| compound | symmetry | system | method | remark | result |
|---|---|---|---|---|---|
| interstitial O in amorphous In-Ga-Zn oxide (In:Ga:Zn = 1:3:6) | - | at a site where it rests at charge 0 as a peroxide ion, with O bonded to Ga at 1.93 Å, Ga at 1.95 Å, and O bonded to Zn at 1.97 Å, Zn at 2.05 Å, Fermi level at the conduction band minimum, against ½O2 | r2SCAN | a learned potential made the glass; not checked against measurements, and a related check on crystals missed; a single hole may be bound too weakly; one site in one model; includes a lasting rearrangement of the glass | formation energy at charge -1 -0.27 eV |
| OH-terminated amorphous Al$_{2}$O$_{3}$ (7.2 OH nm⁻²) | - | reaction Mo(C6H6)2 → Mo(C6H6)* + C6H6 at a full inhibitor layer of aniline (bound by aniline + OH* → C6H6N* + H2O; 4.5 per nm²), less one molecule per cell,, 1.11 nm² cell | HSE06-D3(BJ)//r²SCAN+rVV10 | not checked against measurements; a structure isn't fully relaxed; one patch of a glass that a learned potential made; the slab has a lower form | ΔE$_{r}$ for non-interacting reactants going to non-interacting products 1.63 eV |
| bare, unpassivated (100) TiN | - | surface Ti atom (bonded to 5 N, and to S of the adsorbate; 0.1 Å below the adsorbate-free surface's top heavy atom) beside intact adsorbed HexSH, coverage 0.86 per nm² | r²SCAN+rVV10 | - | shortest Ti-N bond distance 2.07 Å; largest bonded Ti–N distance 2.13 Å; d(Ti–S_ads) 2.69 Å |
| GaN | P6$_{3}$mc, no. 186 | Si replacing Ga at a mixed edge–screw threading dislocation with an a+c Burgers vector, Burgers vector 1/3⟨11-23⟩, line along [0001], glide plane (1-100), lowest core structure found, one defect per 10.4 Å of line | HSE06 on r²SCAN geometries | the same calculation in r2SCAN missed its lab check in Si; the core shifts or is rebuilt, so it depends on the defects' spacing; may not be converged with the cell's size | defect–dislocation binding energy for q = +1, positive for attraction 1.02 eV |
| gas-phase reaction Al(EtCp) → Al(CH3) + cyclo[C(CH2)CHCHCHCH] | - | - | PBE0-D3(BJ) | - | modulus of the imaginary harmonic frequency of the transition structure 382 cm-1; C–C separation in the transition state of the bond undergoing scission 2.281 Å; Al–C distance in the transition state, breaking bond 2.395 Å; length of the forming Al-C bond in the transition state 2.222 Å |
| gas-phase dissociative electron attachment e⁻ + ZnEt(vinyl) → ZnEt + C2H3⁻ | - | - | B2GP-PLYP-D3(BJ)//ωB97X-D3(BJ) | not checked against measurements | minimum energy thermochemically required for the reaction at 0 K 2.77 eV |
| one Pd atom on free-standing pristine monolayer 1H-MoS2, at 6% biaxial tension | - | - | rev-vdW-DF2 on r²SCAN+rVV10 geometries | not checked against measurements; assumes that the spin changes freely | penetration barrier through the sheet from the landing site 2.37 eV |
| (Al, Cl) co-doped rutile TiO$_{2}$ with 1 Al replacing Ti and 1 Cl replacing O in 8 formula units | - | lowest arrangement found, stress-free, space group Cm, the ideal rutile cell's axes a ≤ b | LDA | not checked against measurements; undoped rutile TiO2 comes out much too soft; includes local shifts around the defects | site-averaged Ti polar displacement δ$_{a}$ 0.066 Å; average polar displacement of Ti along b 0.066 Å; average polar displacement of Ti along c 0.057 Å |